First-principles data

## a-SiO$_{2}$ slab carrying 1.4 free OH per nm² of surface, etch step (*O)3Si(OH) + HF(g) → (*O)2SiF(OH) + *OH (HF breaking the Si-O back bond, with a neighbouring group of the surface as the proton's relay), initial coordination shell of the reacting Si: 4 O at 1.62, 1.64, 1.64 and 1.66 Å, scissile bond 1.64 Å, supercell area 1.45 nm²
transition-state theory on rev-vdW-DF2//r2SCAN+rVV10 results
remark: r2SCAN+rVV10 missed its lab check on barriers; one patch of a glass that a learned potential made; one site of one small amorphous model; other bonds change too; the surface is metastable, as it has a lower form
log10(k/s⁻¹) for barrier crossing from the adsorbed state at 25 °C: -14.5
log10(k/s⁻¹) for barrier crossing from the adsorbed state at 250 °C: -2.9
log10(k/s⁻¹) for barrier crossing from the adsorbed state at 600 °C: 3.2

## Si(100)-(2×1), with one NH2 and one H on each dimer, and every NH2 on the same side of the row, reaction N-H* + SiH3(NiPr2) → N-SiH3* + HNiPr2 (first ligand exchange), 1.18 nm² cell
transition-state theory on HSE06-D3(BJ)//r2SCAN+rVV10 with a ωB97M-V cluster correction results
remark: r2SCAN+rVV10 missed its lab check on barriers
log10(k/s⁻¹) from the adsorbed state at 100 °C: -0.4
log10(k/s⁻¹) from the adsorbed state at 200 °C: 2.2
log10(k/s⁻¹) from the adsorbed state at 300 °C: 3.8
log10(k/s⁻¹) from the adsorbed state at 400 °C: 5.0

## bare β-Si$_{3}$N$_{4}$(0001), reaction SiCl3* → SiCl2* + Cl* (further dissociation; following Si2Cl6 → SiCl3* + SiCl3*; the grafted Si is bonded to one N of the surface; SiCl3 = trichlorosilyl), 1.50 nm² supercell
transition-state theory on RPBE//r2SCAN+rVV10 results
remark: not checked against measurements; the starting surface has a lower form
log10 of the rate constant in s⁻¹ at 100 °C: 4.9
log10 of the rate constant in s⁻¹ at 200 °C: 6.5
log10 of the rate constant in s⁻¹ at 300 °C: 7.6
log10 of the rate constant in s⁻¹ at 400 °C: 8.3

## Ge(110) surface with all other surface sites capped by H, reaction AlCl3(g) → AlCl2* + Cl* (dissociative adsorption) at two bonded surface atoms (bare Ge and bare Ge), 1.36 nm² supercell
transition-state theory on r2SCAN+rVV10 results
remark: this method missed its lab check on barriers
log10(k/s⁻¹) from the adsorbed state at 300 °C: 10.6
log10(k/s⁻¹) from the adsorbed state at 400 °C: 10.9
log10(k/s⁻¹) from the adsorbed state at 500 °C: 11.1